Calculated properties

Formula  Space group  Case  Method  Remark  Result
BaBiSeS  No. 160  -  DFT (PBEsol)  -  density of electronic states g(E) within roughly 0.2 eV on either side of the Fermi level 0.463 states/eV per atom; avg. Fermi velocity vF 4.448 10⁵ m/s
Ru₂Si  No. 194  -  LAK  -  density of electronic states g(E) within roughly 0.2 eV on either side of the Fermi level 1.246 states/eV per atom
Zr₂Ta₃NbN₂  No. 99  -0.8% (001) biaxial strain  N12  -  density of electronic states g(E) within roughly 0.2 eV on either side of the Fermi level 0.644 states/eV per atom
LaAlSi2  P-3m1  -  HISS  -  density of electronic states g(E) within roughly 0.2 eV on either side of the Fermi level 0.247 states/eV per atom
K2TiN2  P-3m1  -  HSE06 hybrid DFT  -  density of electronic states g(E) within roughly 0.2 eV on either side of the Fermi level 0.351 states/eV per atom
FeCoSi  No. 156  -  DFT (PBEsol)  -  density of electronic states g(E) within roughly 0.2 eV on either side of the Fermi level 0.683 states/eV per atom; spin polarisation in the vicinity of the Fermi level -21.72 %; largest atomic spin magnetic moment 2.598 μB
Ca₆Y₂O  No. 225  -  DFT (PBEsol)  -  density of electronic states g(E) within roughly 0.2 eV on either side of the Fermi level 1.657 states/eV per atom; arithmetic mean of the Voigt and Reuss shear moduli 5.57 GPa; E_VRH 15.57 GPa; second-order elastic constant C11 26.80 GPa; second-order elastic constant C12 25.18 GPa; second-order elastic constant C44 14.88 GPa
Ca₆Zn₂N  No. 225  in the unit cell of Ca₆Mg₂N  DFT (PBEsol)  doubtful  density of electronic states g(E) within roughly 0.2 eV on either side of the Fermi level 0.851 states/eV per atom